compound, symmetry, method, result
KAgB2Br8, R-3, r2SCAN+rVV10, calculated minimum direct band gap 4.06 eV
Ca2InAlO5, Cmc21, HSE06, calculated minimum direct band gap 4.79 eV; calculated Eg (with SOC) 4.68 eV
YBi(AsO4)2, I-4m2, HSE06, calculated minimum direct band gap 4.74 eV; calculated Eg (with SOC) 4.09 eV; calculated min. direct gap (incl. SOC) 4.16 eV
AgAsSeS, Pm, HSE06, calculated minimum direct band gap 0.19 eV; calculated Eg (with SOC) 0.15 eV; calculated min. direct gap (incl. SOC) 0.15 eV